MnZr2N3 (Immm)
functional: r²SCAN
B0: 249 GPa

VOF (P2_1/c)
functional: r2SCAN+U fit to orders, Monte Carlo
Curie temperature from exchange parameters fitted to energies of magnetic configurations: 182 K